Simulation summary

crystal & symmetry & method & result & expt. \\
\hline
monoclinic SeSiTe & C2/m & r2SCAN+rVV10 & real dielectric function ε$_{1}$(633 nm) 2.2; ε″(633 nm) 3.0 & - \\
triclinic F$_{6}$PuRu & P$\bar{1}$ & r2SCAN & electron DOS effective mass 18 mₑ; effective conduction band density of states (300 K) 1.9e+21 cm^-3; energy distance to the next-lowest conduction band with the same spin orientation 0.64 eV; m$_{h}$ 45 mₑ; effective hole mass for density of states calculations 28 mₑ; N$_{V}$ (300 K) 3.7e+21 cm^-3 & - \\
orthorhombic CuO$_{3}$Se & Pbca & r2SCAN+U & ΔE$_{f}$ -0.9 eV atom⁻¹ & formation enthalpy -431.5 kJ/mol (orthorhombic, 298 K) \\
orthorhombic NiTe$_{5}$V & Cmcm & r2SCAN+rVV10 & mean atoms-in-molecules (AIM) basin volume for Ni 12.4 Å3; mean atoms-in-molecules (AIM) basin volume for V 10.9 Å3; mean atoms-in-molecules (AIM) basin volume for Te 30.8 Å3 & - \\
Ba2YTaO6 & Fm-3m & r2SCAN & electron band mass 0.67 mₑ & - \\
cubic ordered Hf$_{0.25}$Zr$_{0.75}$C & Pm$\bar{3}$m & r2SCAN & lightness (L*) 72; a* coordinate in CIELAB color space 1; colour coordinate b* 5; colour coordinate C* (CIELAB) 5 & - \\
orthorhombic PdPu$_{2}$S$_{4}$Tl & Cmcm & r2SCAN & intraband plasma frequency 1.07 eV; rms Fermi velocity ⟨v_F²⟩^(1/2) 1.25 ×10⁵ m/s; product of resistivity and mean free path 66.6 ×10⁻¹⁶ Ω m²; ħω_p,min 0.53 eV; ħω_p (max) 1.59 eV; ρ$_{0λ}$ along the best axis 31.4 ×10⁻¹⁶ Ω m² & - \\
Ba2Mg3Cd & P63/mmc & r2SCAN & mean atoms-in-molecules (AIM) basin volume for Ba 33.1 Å3; mean atoms-in-molecules (AIM) basin volume for Mg 25.3 Å3; mean atoms-in-molecules (AIM) basin volume for Cd 51.5 Å3 & - \\